Simulation summary

- Ni2CoSn (Fm-3m): PW91 total magnetic moment per atom 0.37 Bohr magnetons per atom
- Sr2ZnOsO6 (Fm-3m): DFT (PBEsol) total magnetic moment per atom 0.20 Bohr magnetons per atom
- SmY2O4Cl (P4/mmm): DFT (PBEsol) total magnetic moment per atom 0.62 Bohr magnetons per atom
- GaFeO2Br2, two-dimensional (2D) nanosheet, on the lattice of FeGaO2Cl2: DFT-LDA total magnetic moment per atom 0.00 Bohr magnetons per atom
- FeCoB (#46), +1.6% biaxial strain in the (001) plane: DFT (PBEsol) total magnetic moment per atom 0.98 Bohr magnetons per atom
- cubic MnRbF3: DFT (PBEsol) total magnetic moment per atom 0.00 Bohr magnetons per atom
- Ni3Pd4Co3 (#8): DFT-LDA total magnetic moment per atom 0.87 Bohr magnetons per atom
- PtNi (#187), on the lattice of NiAg: r2SCAN meta-GGA total magnetic moment per atom 0.55 Bohr magnetons per atom; vs expt.: unstrained PtNi (disordered, Fm-3m): saturation moment per atom 0.25 μB (disordered, vibrating sample magnetometer)
- VAsBr (#156), +1% uniaxial strain along [1-100]: optB88-vdW total magnetic moment per atom 0.27 Bohr magnetons per atom
- FeZn2O3 (C2/c): r2SCAN meta-GGA total magnetic moment per atom 0.00 Bohr magnetons per atom
- ordered MnSe0.5Te0.5 (#187), +1% biaxial strain in the (11-20) plane: r2SCAN meta-GGA total magnetic moment per atom 0.00 Bohr magnetons per atom
- TiRuBa2O6 (#123): HSE06 hybrid DFT (remark: doubtful) total magnetic moment per atom 0.20 Bohr magnetons per atom
- Ni2Sr3O5 (#71), +2.4% biaxial strain in the (100) plane, other dimensions held: vdW-DF2 total magnetic moment per atom 0.16 Bohr magnetons per atom
- CuGdLaO4 (#107): HSE06 hybrid DFT total magnetic moment per atom 1.00 Bohr magnetons per atom
- Fe2MnNi2 (I4mm): DFT (PBEsol) (remark: doubtful) total magnetic moment per atom 0.72 Bohr magnetons per atom
- VTiO4 (#11), -4.5% biaxial strain in the (100) plane: DFT (PBE) total magnetic moment per atom 0.17 Bohr magnetons per atom